Within r²SCAN+U, orthorhombic CaCrB3O7 (Cmme, orthorhombic) is found to have an average electron effective mass of 2.00 m₀.
Cd(BF4)Br (C2/m) was studied in r²SCAN+rVV10, where its average electron effective mass equals 0.58 m₀.
Ba4YCuW2O12 (P4/mmm) was studied in r2SCAN, where its average electron effective mass equals 0.71 m₀.
Within r²SCAN+rVV10, monoclinic Ca(O2)Cl2 (C2/m, monoclinic) is found to have an average electron effective mass of 32.00 m₀.
Ga(NH3)3F3 (P21/c) was studied in r²SCAN+rVV10, where its average electron effective mass equals 0.50 m₀.
Within r2SCAN, orthorhombic Na3Yb2(BO3)3 (Amm2, orthorhombic) is found to have an average electron effective mass of 33.00 m₀.
monoclinic cadmium indium vanadium fluoride CdInVF6 (C2, monoclinic) was studied in r²SCAN+U, where its average electron effective mass equals 19.00 m₀.
Within r2SCAN, triclinic LaSe2F (P-1, triclinic) is found to have an average electron effective mass of 0.52 m₀.
shimazakiite-4O (Ca2B2O5) was studied in r2SCAN, where its average electron effective mass equals 0.55 m₀.
Sr2BiTaO6 (P4mm) was studied in r2SCAN, where its average electron effective mass equals 1.20 m₀.
Within r²SCAN+rVV10, monoclinic Cs3Zr2P5S18 (Cc, monoclinic) is found to have an average electron effective mass of 2.50 m₀.
Within r²SCAN+rVV10, C20H14F4O4 (P-1) is found to have an average electron effective mass of 9.00 m₀.